Task: estimate the r²SCAN+rVV10 result for (K,Ta)-substituted perovskite CaTiO3 with 4 K_Ca and 4 Ta_Ti in a 8-f.u. cell (one quasi-random cell, stress-free, space group P1) (remark: not checked against measurements).
Answer: effective coordination number of K 10.9, largest displacement of K from its ideal site 0.10 Å, mean bond length of Ti 1.949 Å, shortest bond of Ti 1.813 Å, effective coordination number of Ti 5.6 and largest displacement of Ti from its ideal site 0.13 Å